Computed values

| Compound | Space group | Theory | Result |
|---|---|---|---|
| strontium aluminum fluoride | No. 15 | PBE | density ρ 3.29 g/cm³; ΔE vs. competing phases 13 meV atom⁻¹; cohesive energy 5.25 eV atom⁻¹ |
| SnBr2F2 | I4/mmm | rev-vdW-DF2 | density ρ 3.97 g/cm³ |